LaO2 (No. 2)
functional: HSE06
calculated band gap E_g: 0.0 eV